| crystal | symmetry | case | method | remark | surface energy per unit area [J/m^2] |
|---|---|---|---|---|---|
| Cu8Al | I4/mmm | (110) surface, 10.8 Å film | EAM (force field) | - | 1.39 |
| HoSF | P4/nmm | (100) surface, 3.7 Å film | r2SCAN | doubtful: the reference from which the result counts may be unsound | 0.06 |
| Ge3SiC | Cm | (010) face, 3.7 Å thick | MACE-MPA-0 (machine-learned potential) | - | 0.61 |
| Nb4WSi3 (niobium tungsten silicide) | I4/mcm | (101) face, 11.2 Å thick | SCAN+rVV10 | doubtful: it includes the strain energy of another functional's geometry | 2.63 |
| Cs2IrCl4Br2 | I4/mmm | (100) surface, 11.1 Å film | LDA | doubtful: it includes the strain energy of another functional's geometry | 0.21 |
| HfTaNiSi2 (hafnium tantalum nickel silicide) | C2/m | (010) face, 7.6 Å thick | LDA | doubtful: it includes the strain energy of another functional's geometry | 2.88 |
| copper indium sulfide (CuInS2) | R3m | (11-20) face, 3.9 Å thick | r2SCAN+D4 | - | 0.45 |
| intermetallic BaYPd2Ga2 | P-3m1 | (11-20) face, 6.8 Å thick | r2SCAN | - | 1.02 |